Crystal  Method  Remark  log10 of the forward rate constant in s⁻¹ at 200 °C  log10 of the forward rate constant in s⁻¹ at 300 °C  log10 of the forward rate constant in s⁻¹ at 400 °C
copper–ligand bond scission Cu(CH<sub>3</sub>C(CH<sub>2</sub>)CH<sub>3</sub>)* → Cu* + CH<sub>3</sub>C(CH<sub>2</sub>)CH<sub>3</sub>* on Al-terminated θ-CuAl<sub>2</sub>(001)  harmonic transition-state theory on rev-vdW-DF2  this method missed its lab check on barriers; the saddle has no imaginary mode on a rigid slab; the saddle is mainly another motion than the bond's breaking  3.5  5.0  6.0